| formula | symmetry | functional | resistivity of a square wire of width 8 nm at room temperature [μΩ-cm] |
|---|---|---|---|
| Y3P2Se | Immm | DFT (PBEsol) | 28.6 |
| Ni3In2S2 shandite | - | DFT (PBEsol) | 46.1 |
| cubic Zr3Al | Pm-3m, No. 221 | DFT (PBEsol) | 50.4 |
| tetragonal LiBaAuBiP | P4/nmm, No. 129 | DFT (PBEsol) | 47.7 |
| Ni3In2Se2 | R-3m | DFT (PBEsol) | 53.8 |
| CsMg4SnSb2 | P4/mmm | DFT (PBEsol) | 95.6 |
| Ni2TiIn | Fm-3m | DFT (PBEsol) | 71.3 |
| tetragonal YAg2 | I4/mmm, No. 139 | DFT (PBEsol) | 25.1 |
| TaNbB4 | P6/mmm | DFT (PBEsol) | 16.4 |
| tetragonal PtAl5 | I4/mcm, No. 140 | DFT (PBEsol) | 17.2 |
| hexagonal LaMg2 | P6_3/mmc, No. 194 | DFT (PBEsol) | 207.1 |
| YZnAl | P-3m1 | DFT (PBEsol) | 49.1 |
| hexagonal Hf3HgB4 | P-6m2, No. 187 | DFT (PBEsol) | 17.0 |
| tetragonal MgHf | P4/nmm, No. 129 | DFT (PBEsol) | 30.5 |
| tetragonal KCu10Se2 | P4/mmm, No. 123 | DFT (PBEsol) | 28.7 |
| TaRh2Ir | P4/mmm | DFT (PBEsol) | 19.4 |
| tetragonal CsIr2P2 | I4/mmm, No. 139 | DFT (PBEsol) | 36.4 |
| tetragonal LaAu2Al2 | P4/nmm, No. 129 | DFT (PBEsol) | 35.5 |
| LiNiAlSi | F-43m | DFT (PBEsol) | 32.0 |
| rhombohedral Ca2MgAg3 | R-3m, No. 166 | DFT (PBEsol) | 23.3 |
| beta-LiAl | - | DFT (PBEsol) | 82.9 |
| hexagonal Zr2SbP | P6_3/mmc, No. 194 | DFT (PBEsol) | 65.3 |
| D022 TaPt3 | I4/mmm | DFT (PBEsol) | 21.6 |
| hexagonal BaFe2Al6Si3 | P6/mmm, No. 191 | DFT (PBEsol) | 61.3 |